| Formula | Space group | Functional | net magnetic moment μ [μ_B/atom] |
|---|---|---|---|
| MoSeTe | R3m, no. 160 | rev-vdW-DF2 | 0.00 |